DFT results

According to r2SCAN+U, KPu$_2$Cl$_7$ (potassium plutonium chloride) in #65 has a volume of 32.9 Å³ per atom.
According to r2SCAN+rVV10, EuUBr6 in C2/c has a magnitude of the spin contribution to the europium magnetic moment in the presence of SOC of 6.66 μ_B, a magnitude of the spin contribution to the uranium magnetic moment in the presence of SOC of 2.01 μ_B and a net μ$_{spin}$ (SOC) of 2.14 μB per formula unit.